Computed values

Within AK13, Cs2AuAs in Cmcm is found to have an average high-frequency dielectric constant of 5.308 and a polarization-averaged long-wavelength refractive index of 2.304. Within r2SCAN, Ag2CdThTe4 in P2/m (remark: doubtful) is found to have an average high-frequency dielectric constant of 12.55 and a polarization-averaged long-wavelength refractive index of 3.542. Within PBEsol, Be2Zn3CdS4Te2 in P1 is found to have an average high-frequency dielectric constant of 6.993 and a polarization-averaged long-wavelength refractive index of 2.644. Within r2SCAN+D3(BJ)-ATM, Cs3La3TeS5 in Cm is found to have an average high-frequency dielectric constant of 4.610 and a polarization-averaged long-wavelength refractive index of 2.147. SrCaZnTe3 in Cmcm was studied in r2SCAN, where its average high-frequency dielectric constant equals 6.388 and its polarization-averaged long-wavelength refractive index equals 2.527. Within HLE16, Cs3Rb5Se4 in Pm is found to have an average high-frequency dielectric constant of 2.955 and a polarization-averaged long-wavelength refractive index of 1.719. La2SeS3 in Imm2 was studied in PBEsol, where its average high-frequency dielectric constant equals 6.842 and its polarization-averaged long-wavelength refractive index equals 2.616. Cs2GeCl6 in Fm-3m was studied in r2SCAN+D3(BJ)-ATM, where its average high-frequency dielectric constant equals 2.827, its polarization-averaged long-wavelength refractive index equals 1.681 and its birefringence Δn (ne − no) equals 0.000. When Cs2GeCl6 (Fm-3m) is measured, the refractive index is 1.68 (I1_1, at 589 nm).